O vacancy with added H near the amorphous ZrO2/amorphous SiO2 interface, depth in a-ZrO2 = 0.3 Å, relative to interface 1 / TASK (remark: one site in one model; shallow levels aren't counted; the passivant doesn't stay bonded at the defect; includes a wider rearrangement of the stack; its depth differs with its charge) / equilibrium charge state for EF = E_VBM of a-ZrO2 3 e / equilibrium charge state at EF = EC in a-ZrO2 -1 e